Simulation summary

| formula | system | theory | remark | result |
|---|---|---|---|---|
| polar orthorhombic (Pca21) Hf0.5Zr0.5O2 with uncompensated vacancies on 1.56% of the O sites | (001) film at -2% biaxial strain, one quasi-random Hf16Zr16O63 cell, lowest unconstrained path found for polarization reversal in 32 formula units | HSE06 on r2SCAN+rVV10 geometries | not checked against measurements; the path passes a structure below both polar states; a path that begins at a vacancy wasn't tried | energy barrier for polarization reversal 35.1 meV per formula unit |
| NO/Cu(111) | 0.9 nm² cell | rev-vdW-DF2 | lies above a mixture of thinner and denser layers in rev-vdW-DF2 | mean adsorption energy per adsorbate at 15.5 per nm² (negative values mean binding) -0.96 eV |
| MnCl₂ (10-14) | reaction Mn(PMe3)* + PMe3(g) → Mn(PMe3)2* at a top Mn atom (originally bonded to 5 Cl), 1.58 nm² cell | ωB97M-V//r2SCAN+rVV10 | not checked against measurements; a state may be metastable | reaction energy of the ligand's uptake -0.60 eV |
| freestanding Hf₀.₅Zr₀.₅O₂ membrane with (100) faces and 6 cation layers, derived from the polar oIII polymorph (Pca2_1) | polar axis c, Hf and Zr in alternate planes, 1×2 cell, bare, doped with 1 Sr for Hf and 1 O vacancy per 51 Å² cell, dopants in the middle layers | r2SCAN+rVV10 | not checked against measurements | average effective coordination number (ECN) of strontium atoms 6.1; mean Sr–ligand bond length 2.404 Å; average Bader charge of Sr 1.58 e; nearest oxygen vacancy–strontium distance 1.86 Å; average change in bond vectors far from the dopants 0.12 Å |